DFT results

At the r2SCAN on r2SCAN+rVV10 geometries level, a Cl atom (in Cl3Si; bonded to Si; one of 2 alike) of the adsorbed product of the step SiCl4 → SiCl3* + Cl* on bare monoclinic HfO2(-111) (coverage 0.76 per nm²) (remark: the product may have lower forms) shows an atoms-in-molecules (AIM) charge on Cl in the ground state of -0.73 e, a Bader charge of Cl with the core hole (hole charge included) of 0.04 e, an increase in the adsorbate's Bader electron population with the core hole (an overestimate of the charge transfer) of 0.15 and an initial-state ΔBE(Cl 2p3/2) range across like atoms (max − min) of 0.07 eV.
At the rev-vdW-DF2 level, an ordered monolayer of the thiol C18H38S (R-SH → RS* + ½ H2, R = octadecyl) on bare Ti(0001) (4.49 molecules per nm², 1 per cell) (remark: this kind of calculation missed its lab check; r2SCAN+rVV10's magnetism here may be an artefact; without spin, though the layer may be magnetic) shows a monolayer thickness (top atom of the uncoated surface to top atom of the molecules, excluding H) of 19.8 Å.
At the DD-PBE0 on HSE06 geometries level, Si on Hf's site next to interstitial H in HfSiO4 (I41/amd) (charge +2, spin 1/2, about C1 symmetry, nucleus: O with 1 Si at 1.61 Å and 2 Hf at 2.11 to 2.26 Å, 2.61 Å from the atom with the most spin) shows a ¹⁷O A_iso of -2.74 MHz, an electron–nuclear dipolar coupling constant T for ¹⁷O (A∥ = A_iso + 2T) of -7.46 MHz, a ¹⁷O CQ of -2.32 MHz and a Voronoi atomic spin population ρ of 0.040 electrons.
At the detailed balance with unit sticking on r2SCAN+rVV10//rev-vdW-DF2 level, NO adsorbed on Si/Ti-terminated Ti5Si3(0001) (remark: the same calculation in rev-vdW-DF2 missed its lab check on binding energies; run without spin, with rev-vdW-DF2's change with spin added; the program warned about an electronic state) shows a log10 k_des(200 °C) in s⁻¹ of -33.9, a log10 k_des(300 °C) in s⁻¹ of -25.0 and a log10 k_des(400 °C) in s⁻¹ of -18.9.
According to rev-vdW-DF2, inward diffusion of O at the Ru(10-11) surface (the most weakly bound atom of an adsorbed layer of 4.5 O atoms/nm² (3 per cell), with the others left on the surface, from its most stable site up to 2.15 Å deep to that 2.15 to 4.3 Å deep) (remark: not checked against measurements) has an overall barrier height excluding zero-point energy of 2.63 eV, a ZPE correction to Ea of -0.03 eV and a ν0(300 °C) of 8.2e+12 s⁻¹.
According to r2SCAN on r2SCAN+rVV10 geometries, a free-standing (100) film of 6 cation layers cut from polar orthorhombic (Pca21) Hf0.5Zr0.5O2 (polar axis c, Hf and Zr in alternate planes, 1×2 cell, bare, doped with 1 Ca for Hf and 1 O vacancy per 51 Å² cell, dopants in the middle layers) (remark: not checked against measurements; the doped film is only metastable; includes a rearrangement of a face; its sign can depend on which middle layer the dopants took) has a vacuum-level shift on doping at the face where the level was initially higher minus that at the face where it was initially lower of -0.22 eV.
According to r²SCAN, NbN (Fm-3m) (under a constant hydrostatic pressure of 8 GPa, in tension along [100], other stresses relaxed, stress and strain counted from the hydrostatic state) (remark: in r2SCAN the structure is unstable, or nearly so, even before it's strained) has an enthalpy per atom at 15% tensile strain relative to zero strain of 256.6 meV per atom and an enthalpy per atom at 17.5% tensile strain relative to zero strain of 311.6 meV per atom.
At the DD-r2SCAN level, Zr-site Pt in baddeleyite (zirconia) (net spin 0 μB at charge -2 and 1 μB at charge -3) (remark: one charge is never the lowest (negative U); such values missed their lab check) shows a Franck–Condon relaxation energy in charge state -2 after a vertical transition from charge state -3 of 1.67 eV, a SHR in charge state -2, from the geometry of charge state -3 of 32, an effective phonon energy at charge -2, -2/-3 configuration coordinate of 49 meV and an effective phonon energy at charge -3, -2/-3 configuration coordinate of 39 meV.
At the HSE level, the complex formed by Ga-site Fe and an interstitial F atom in wurtzite gallium nitride (No. 186) (net spin 4 μB at charge 0 and 5 μB at charge -1) (remark: the same atoms are lower as another defect; such energies were too low in their lab check) shows a vertical emission energy for recombination of a conduction band electron with the defect in charge state 0 of 1.59 eV, a vertical defect-to-conduction-band transition energy, initial charge -1 of 2.87 eV, a vertical emission energy for radiative hole capture at charge state -1 of 0.35 eV and an E_opt (vertical), hole photoionization to the valence band from charge 0 of 1.62 eV.
At the LAK on r2SCAN geometries level, a Zn atom (bonded to 4 O; 2.92 Å from the defect) at an O vacancy (charge 0; the missing O was bonded to 2 In and 1 Zn; nearest metals In at 1.7 Å, In at 1.9 Å, Zn at 2.0 Å, Zn at 2.9 Å and Ga at 3.6 Å) in amorphous indium gallium zinc oxide with an atomic ratio of In:Ga:Zn = 2:1:2 (remark: such values missed their lab check; a learned potential made the glass) shows a ⁶⁷Zn C_Q of 14.9 MHz.
At the transition-state theory with Eckart tunneling on PW6B95-D3(BJ)//ωB97X-D3(BJ) level, the gas-phase abstraction Rh(C2H4)2(acac) + Br → Rh(CH3C(O)CHC(CH2)O)(C2H4)2 + HBr (acac: acetylacetonate) (remark: not checked against measurements; the pair may be trapped as a complex) shows a log₁₀[k∞(100 °C)/(cm³ molec⁻¹ s⁻¹)] of -15.1, a log₁₀[k∞(200 °C)/(cm³ molec⁻¹ s⁻¹)] of -14.3, a log₁₀[k∞(300 °C)/(cm³ molec⁻¹ s⁻¹)] of -13.8 and a log₁₀[k∞(400 °C)/(cm³ molec⁻¹ s⁻¹)] of -13.4.
At the r2SCAN on HSE06 geometries level, the complex formed by Al-site Li and Al-site Zn in wurtzite aluminum nitride (No. 186) (charge -1, spin 1, about Cs symmetry, nucleus: N with 2 Al at 1.86 Å, 1 Zn at 1.98 Å and 1 Li at 2.15 Å, 3.49 Å from the atom with the most spin) (remark: in a test radical the isotropic part was over 25% off the all-electron value) shows an isotropic ¹⁴N hfcc of 20.7 MHz and a dipolar hyperfine coupling T of ¹⁴N (A∥ = A_iso + 2T) of 15.8 MHz.
According to HSE, Mg replacing Hf near the interface of an amorphous HfO2 layer on amorphous InGaZn4O7 (0.7 Å into the amorphous HfO2 from interface 1, at a site bonded to 5 O) (remark: one site in one model; involves a charge at which the stack's own anions bond to each other; not converged with the cell's size; this method missed its lab check; includes rebonding) has a ΔQ = (Σ mi ΔR_i²)^½ between charge states 0 and -2 of 20.3 amu^½ Å.
According to PBE0-D3(BJ)//ωB97X-D3(BJ), the gas-phase dissociative ionization e⁻ + LaCp2Br → LaCpBr⁺ + Cp + 2 e⁻ (remark: not checked against measurements) has a thermochemical reaction threshold ΔE(0 K) of 9.48 eV.
According to LAK on r2SCAN+rVV10 geometries, O-doped 2H-WSe2 (P63/mmc, 6.25% of Se sites substituted, 2.0×10²¹ cm⁻³) (bulk layered crystal, periodic array of neutral dopants, at the undoped r2SCAN+rVV10 lattice, no spin-orbit coupling) (remark: not checked against measurements) has an Ω_cell × rms electron–dopant matrix element Mkk′ for k and k′ 1.10 Å⁻¹ apart at 0.03 eV from the band edge of 25 eV Å³.
At the PBEsol + Landauer transport level, the Σ7 (321) symmetric tilt boundary about [-111] in CsCl-type NiAl with ruthenium in place of nickel (3.26 solute atoms per nm²) (remark: the same calculation in r2SCAN missed its lab check on pure metals' clean boundaries; may not be converged) shows an additional specific resistance due to the solute of 0.214 fΩ m², a specific resistance (resistance × area) of 0.923 fΩ m², a mean electron reflection probability of 49.2 % and a Landauer conductance divided by cross-sectional area of 0.5331 ×10¹⁵ S/m².
At the r2SCAN+rVV10//rev-vdW-DF2 level, adsorbed SiCl4 on a CoSi(100) surface terminated by cobalt and silicon and already carrying 2.6 acetylacetonate ligands per square nanometer (1.56 nm² cell, acac: acetylacetonate) (remark: the same calculation in rev-vdW-DF2 missed its lab check on clean surfaces; the slab's lower magnetic state isn't used; the clean surface's cell may differ in width; it binds differently on the clean surface) shows an adsorption energy penalty vs. the clean surface (positive = weaker binding) of 0.29 eV.
According to rev-vdW-DF2, an ordered monolayer of the sulfonic acid C10H5F17O3S (R-SO3H → RSO3* + H*, R = 1H,1H,2H,2H-perfluorodecyl, H* on a surface anion) on pristine (010) surface of β-Ga2O3 (1.46 molecules per nm², 1 per cell) has a number of gauche dihedrals in the tail chains of 0 per cell, an average number of molecule–surface bonds of 2 per molecule and an average distance from the adsorbate's O to the surface Ga atoms it is bonded to of 1.94 Å.
According to r2SCAN+rVV10, the reaction Si-O + HBr → Si-Br + H-O of one molecule with one Si-O bond in amorphous SiO2 of ordinary density, built by bond switching (at one 1.6 Å bond picked as typical, with the attacked Si bonded to 4 O, and the leaving O to 2 Si at an angle of 147° to the bond) (remark: the glass is a bond-switching model; the highest of 3 saddles; the attacked bond doesn't fully break; a higher saddle may lie on the way) has a zero-point energy correction to the transition-state energy relative to the free gas and the empty glass of 0.13 eV.
At the DD-RSH-CAM level, Li-site vanadium in ferroelectric lithium tantalate (remark: this method missed its lab check on levels) shows a zero-phonon energy for electron capture at a centre of charge +3 of 3.78 eV, a relaxation energy for electron capture in charge state +3 of 1.33 eV, an average vibrational quantum for electron capture by a centre of charge +3 of 81 meV, a lower bound on the HR factor for electron capture at charge +3 of 16.5, a classical electron capture barrier for charge state +3 of 1.12 eV and a vertical emission energy for radiative electron capture by the +3 state of 2.45 eV.
According to HSE, Cd-site P in cubic ordered Mg0.75Cd0.25Te (No. 215) (an ordered alloy) (remark: spin-orbit coupling matters here, and is left out; the host's gap may be too narrow) has a (-/2-) defect level above the top of the valence band of 2.15 eV and a (-/2-) defect level below the bottom of the conduction band of 0.61 eV.
According to r2SCAN+rVV10//rev-vdW-DF2, the reaction Si2H6* → 2 SiH3* on Si-terminated Mo3Si(110) precovered with 3.7 N(CH3)2 per nm² (1.35 nm² cell) (remark: not checked against measurements; the layer rearranges into a higher form than its reference, and a lower one may exist; an adsorbate has partly split; an adsorbed state may be short-lived; the search may have missed a lower arrangement of the layer) has an energy change of the surface reaction, each species adsorbed on its own of 0.13 eV.
At the B3LYP-D4/C-PCM level, intermediate 2 for water attack cleaving the Ge–O bond of Ge(OH)3–OGe(OH)3, a cluster model of GeO2, in aqueous solution (4 further explicit waters, in pure water, associative path; at this point: adduct) shows an interatomic distance r(Ge-O) for the bond to the departing group of 1.956 Å.
At the r²SCAN level, H interstitial defect in a-In-Ga-Sn-Zn-O (In:Ga:Sn:Zn = 2:1:1:2 at.) (mean over sites, Fermi level at the conduction band minimum, against ½H2) (remark: a learned potential made the glass; not checked against measurements) shows a formation energy at charge +1 of -1.03 eV and a DFE in charge state -1 (hydride only in charge state -1) of 1.43 eV.
At the r2SCAN+rVV10//rev-vdW-DF2 level, the reaction WOF4(g) + 2 HCHO(g) → W(s) + CO2(g) + CO(g) + 4 HF(g) (remark: this method missed its lab check, putting depositions too far uphill) shows an electronic reaction energy ΔEr of 2.26 eV, a free energy of reaction, ΔGr, at 200 °C and a partial pressure of 1 bar for each gas of 0.39 eV, a free energy of reaction, ΔGr, at 300 °C and a partial pressure of 1 bar for each gas of 0.00 eV and a free energy of reaction, ΔGr, at 400 °C and a partial pressure of 1 bar for each gas of -0.38 eV.
At the rev-vdW-DF2 level, the band of the Pt-C stretch of CH3 bonded to Pt (mixed with the Pt-C stretch of CH3 bonded to two Mo and Pt; one mode per cell) at the reacting site after the step Pt(MeCp)Me3 → Pt(MeCp)Me2* + Me* on Mo(110) with no preadsorbed species (1.1 nm² cell) (remark: such values missed their lab check in r2SCAN+rVV10; other bonds also changed, which the equation doesn't show; the product may have lower forms) shows a harmonic frequency of 464 cm⁻¹.
At the r²SCAN level, O on As's site next to interstitial H in zinc-blende GaAs (F-43m) (charge 0, C3v symmetry) (remark: the cell may be too small) shows a length of the H–Ga bond at the defect center in a supercell of 64 lattice sites with single-k-point sampling of 1.538 Å, a mean O–Ga distance over 3 neighbors of the defect O atom in a 64-site cell with one k-point of 1.997 Å and a total spin magnetic moment of 0 Bohr magnetons.
According to DD-PBE0 on HSE06 geometries, Ru on Si's site in 4H-SiC (P63mc) (4H polytype, charge +1, spin 1/2, on the hexagonal site of Si, about C1 symmetry, nucleus: Si with 4 C at 1.87 to 1.91 Å, 3.11 Å from the atom with the most spin) (remark: sensitive to the k-mesh; rough, as it's sensitive to the k-mesh; the isotropic part lacks core polarization) has an isotropic part of the ²⁹Si hyperfine tensor of -18.3 MHz and a silicon-29 dipolar hyperfine coupling constant (A∥ − A_iso)/2 of -2.58 MHz.
At the r²SCAN level, an O atom (bonded to 3 In and 1 Zn; 3.29 Å from the defect) at interstitial H (charge -1; as a hydroxyl; nearest metals In at 2.6 Å, In at 2.8 Å, In at 2.8 Å, In at 2.8 Å and In at 2.8 Å) in amorphous In-Zn-O with In:Zn = 5:1 (remark: such values missed their lab check; a learned potential made the glass; it may ionize in a larger cell; metals trap two of the electrons, and in HSE06 such forms are almost never as stable as charge +1; includes a lasting rearrangement of the glass) shows a ¹⁷O quadrupole coupling constant (C_Q) of 2.68 MHz and an electric field gradient asymmetry parameter of 0.55.
According to HSE06 on r2SCAN+rVV10 geometries, Lu:Hf0.5Zr0.5O2 in the antipolar Pbca phase, 6.25 cation% Lu, with compensating V_O on 1.56% of O sites (clamped to the polar phase's (111) plane at 0% biaxial strain, in its own lowest orientation, one quasi-random Hf15Zr15Lu2O63 cell) (remark: not checked against measurements) has a theoretical band gap (counting any defect levels) of 5.06 eV.
According to r²SCAN, an O atom (bonded to 3 In and 1 Zn; 3.78 Å from the defect) at interstitial H (charge +1; as a hydroxyl; nearest metals Zn at 2.3 Å, Zn at 2.4 Å, In at 2.5 Å, In at 2.7 Å and Zn at 2.9 Å) in amorphous In-Zn-O with In:Zn = 1:5 (remark: such values missed their lab check; a learned potential made the glass) has a ¹⁷O quadrupole coupling constant (C_Q) of 2.49 MHz and an electric field gradient asymmetry parameter of 0.71.
According to PW6B95-D3(BJ)//ωB97X-D3(BJ), the reaction of gaseous PtH(CH3)(cod) with SiH4 to give PtH2(cod) and SiH3CH3 (cod: 1,5-cyclooctadiene) (remark: not checked against measurements) has an enthalpy of reaction at 298 K of -40.3 kJ/mol.